With HSE06, we obtain for B20 cobalt monosilicide (P2₁3) (-1.5% strain applied along the [111] axis) a calculated energy gap of 0.00 eV.
Calculations on strontium hexafluoroplumbate(IV) (R3̄) (with the lattice vectors of BaPbF₆) with HSE06+BSE yield a lowest direct exciton binding energy of 2.360 eV, an energy of the lowest optically active exciton of 3.200 eV and a n at 589 nm including e–h interaction of 1.696.